Simulation summary

formula & symmetry & case & functional & remark & result \\
\hline
polar orthorhombic (Pca21) Hf0.5Zr0.5O2 with Ca on 3.12% of the cation sites and compensating vacancies on 1.56% of the O sites & - & clamped to the polar phase's (001) plane at 0% biaxial strain, in its own lowest orientation, one quasi-random Zr16Hf15CaO63 cell & HSE06 on r2SCAN+rVV10 geometries & not checked against measurements & HOMO energy relative to the polar Pca2_1 film, anion-aligned 0.00 eV; conduction band edge relative to that of the polar Pca21 film, with levels aligned at the anions 0.00 eV \\
neutral Cr atom interacting with a neutral Nb atom in vacuum & - & lowest state found, referenced to the free atoms & scalar-relativistic CCSD(T) & not checked against measurements & interaction potential at an internuclear distance of 0.8 Å 293.1 eV; interaction potential at an internuclear distance of 0.9 Å 166.0 eV; interaction potential at an internuclear distance of 1 Å 95.39 eV; interaction potential at an internuclear distance of 1.1 Å 54.54 eV; interaction potential at an internuclear distance of 1.2 Å 30.04 eV; interaction potential at an internuclear distance of 1.3 Å 15.23 eV \\
dissociation of adsorbed CH$_{2}$CNHCH$_{2}$ into adsorbed CH$_{2}$CNHCH and H on the Co/Si-terminated CoSi(100) surface & - & - & harmonic transition-state theory on rev-vdW-DF2 & this method missed its lab check on barriers & decadic logarithm of the forward rate coefficient in s⁻¹ at 200 °C 10.2; decadic logarithm of the forward rate coefficient in s⁻¹ at 300 °C 10.7; decadic logarithm of the forward rate coefficient in s⁻¹ at 400 °C 11.1; log10 of the reverse rate coefficient in s⁻¹ per surface site at 300 °C, for unit coverages of the reacting species 10.1 \\
aluminum nitride (AlN) & - & interstitial C atom (C$_{i}$), charge +1, spin 1/2, about Cs symmetry, nucleus: Al with 4 N at 1.86 to 1.90 Å, 4.46 Å from the atom with the most spin, mean of 2 alike & DD-PBE0 on HSE06 geometries & - & Voronoi atomic spin population ρ 0.002 electrons \\
bare Mo(110) & - & MoCl5 adsorbed on a full inhibitor layer of benzotriazole (bound by benzotriazole → C6H5N3*; 2.0 per nm²), 1.54 nm² cell, gas at 10 Pa & transition-state theory on rev-vdW-DF2//r2SCAN+rVV10 & not checked against measurements; the inhibitors move aside, over an unknown barrier; with estimated vibrations & log₁₀ of the equilibrium fractional surface coverage of the undissociated molecule at 400 °C, reactions excluded 0.0 \\
α-quartz SiO2 & P3221 & Ga on Si's site next to interstitial H, charge 0, C1 symmetry & RPBE at r2SCAN's lattice & - & H-O bond distance at the defect site 0.984 Å; H···O distance from the defect H atom to the nearest acceptor it points toward 2.152 Å \\
amorphous Al2O3 with 7.2 OH per nm² & - & reaction O-H* + MoCl5 → O-MoCl4* + HCl at a full inhibitor layer of acetylacetone (enol) (bound by Hacac + OH* → C5H7O2* + H2O; 3.6 per nm²), 1.11 nm² cell & r2SCAN+rVV10 & not checked against measurements; a surface atom is drawn up, over an unknown barrier; an unconfirmed saddle; one patch of a glass that a learned potential made; the slab has a lower form & saddle-point energy relative to the isolated reactants 1.06 eV; increase in TS energy caused by the inhibitor, relative to the uninhibited surface, each at its best site 2.38 eV \\
perovskite phase of CaTiO$_{3}$ & - & (110) film clamped to the lattice of SrRuO3, space group Pna21, pseudocubic axes a ≤ b & LDA & the same calculation in PBEsol on the r2SCAN+rVV10 structure missed its lab check & high-frequency dielectric constant along a 6.25; high-frequency dielectric constant along b 6.25; clamped-ion dielectric constant in the c direction 5.89 \\